Simulation summary

Hf2S3Te in P3m1 was studied in r2SCAN+D3(BJ), where its enthalpy of formation equals -1.6 eV/atom.